Simulation summary

DFT-PBEsol run on Cu (Fm-3m, no. 225), W impurity on the (111) surface, unreconstructed vicinal (557), A-type steps, 12.4 Å terraces, W substituting for a mid-terrace surface Cu atom, one per 7.6 Å of step length finished: μ(W) = 0.0 μB